DFT results

When an Al atom (bonded to 1 H at 1.60 Å and 3 O at 1.72 to 1.80 Å; bonded to the added H; 4.3 Å into the amorphous Al2O3 from the interface at the Ga face (0001) of Al0.25Ga0.75N) at interstitial H (charge -1; 3.4 Å into the amorphous Al2O3 from the interface at the Ga face (0001) of Al0.25Ga0.75N) in a stack of Al0.25Ga0.75N(0001)–Al2O3 interface structure is calculated with r2SCAN ΔSCF on HSE06 geometries (remark: atoms' shifts narrowly missed their lab check; one small model of the interface; the glass has partly ordered; the frozen core made Al's shifts 12% off in test molecules; includes this model's interface dipole), the core-level Al 2p binding-energy shift (relative to the mean line inside the Al0.25Ga0.75N without the defect) is 1.00 eV.

When the aluminum–lanthanum complex (Al_Hf–La_Zr) in HfZrO4 (hafnium zirconate) [Pc] (polar orthorhombic phase, Hf and Zr in alternate (001) planes, charge -2, atom: Al with 5 O at 1.82 to 2.01 Å, part of the defect) is calculated with PBEsol ΔSCF on r2SCAN geometries (remark: such values missed their lab check, which had only other elements), the core-level Al 2p binding-energy shift (relative to Al on Hf's site at charge -1) is -0.23 eV.

We ran HSE06 ΔSCF on an Al atom (bonded to 1 H at 1.52 Å and 3 O at 1.74 to 1.80 Å; bonded to the added H; 2.4 Å into the amorphous Al2O3 from the interface at the Si face (0001) of 4H-SiC) at interstitial H (charge -1; 2.9 Å into the amorphous Al2O3 from the interface at the Si face (0001) of 4H-SiC) in a stack of Al2O3 on 4H-SiC(0001) (remark: atoms' shifts narrowly missed their lab check; one small model of the interface; includes a wider rearrangement of the stack; the frozen core made Al's shifts 12% off in test molecules) and found that its core-level Al 2p binding-energy shift (relative to the same atom without the defect) is -1.57 eV.

When the aluminum–tungsten complex (Al_In–W_In) in bixbyite diindium trioxide (charge +3, on the In site with 6 O at 2.13 to 2.23 Å, atom: Al with 5 O at 1.82 to 2.00 Å, part of the defect) is calculated with r2SCAN ΔSCF (remark: such values missed their lab check, which had only other elements), the core-level Al 2p binding-energy shift (relative to Al on In's site at charge 0) is 0.97 eV, the initial-state part of the Al 2p shift (relative to Al on In's site at charge 0) is 0.95 eV and the final-state (screening) part of the Al 2p shift (relative to Al on In's site at charge 0) is 0.02 eV.

When an Al atom (bonded to 5 O at 1.82 to 2.02 Å; 2.9 Å from the defect's centre; 2.3 Å into the amorphous Al2O3 from the interface) at interstitial O (charge 0; 4.1 Å into the amorphous Al2O3 from the interface) in a stack of o-Hf0.5Zr0.5O2(100)/a-Al2O3 heterostructure is calculated with r2SCAN ΔSCF on HSE06 geometries (remark: atoms' shifts narrowly missed their lab check; one small model of the interface; the alloy is an ordered stand-in; a lower structure may be missing; the frozen core made Al's shifts 12% off in test molecules), the core-level Al 2p binding-energy shift (relative to the mean line inside the amorphous Al2O3 without the defect) is 0.51 eV.

We ran r2SCAN ΔSCF on the aluminum–nitrogen complex (Al_C–N_C) in diamond (carbon) (charge -2, atom: Al with 1 N at 1.68 Å and 3 C at 1.78 to 1.87 Å, part of the defect) (remark: such values missed their lab check, which had only other elements; one k-point can split like atoms by about 0.3 eV) and found that its core-level Al 2p binding-energy shift (relative to Al on C's site at charge -1) is -0.43 eV, its initial-state part of the Al 2p shift (relative to Al on C's site at charge -1) is -0.45 eV and its final-state (screening) part of the Al 2p shift (relative to Al on C's site at charge -1) is 0.02 eV.

When the hafnium–silicon complex (Hf_Al–Si_Al) in alpha-aluminum(III) oxide (charge -2, atom: Al with 3 O at 1.79 Å, 2.4 Å from the defect) is calculated with PBEsol ΔSCF on r2SCAN geometries (remark: such values missed their lab check, which had only other elements), the core-level Al 2p binding-energy shift (relative to the perfect crystal) is -1.62 eV.

When an Al atom (bonded to 4 O at 1.84 to 1.87 Å; 1.7 Å from the defect's centre; 2.7 Å into the amorphous Al2O3 from the interface) at an O vacancy (charge 0; 1.1 Å into the amorphous Al2O3 from the interface) in a stack of a-ZrO2/a-Al2O3 stack is calculated with r2SCAN ΔSCF on HSE06 geometries (remark: atoms' shifts narrowly missed their lab check; one small model of the interface; the frozen core made Al's shifts 12% off in test molecules), the core-level Al 2p binding-energy shift (relative to the mean line inside the amorphous Al2O3 without the defect) is -0.98 eV.